Computed values

crystal	symmetry	system	functional	electron affinity [eV]
ZrCu2S3(110) slab	C2/m	10.9 Å film	HISS	4.3
NaMnCl3	R-3	(10-11) surface, 10.8 Å film	r²SCAN	2.7
SrMg2As2	P-3m1	(10-11) surface, 16.9 Å film	HSE	2.1
Mg3BN3(0001) slab	P6_3/m	11.2 Å film	PBEsol+D3(BJ)	2.8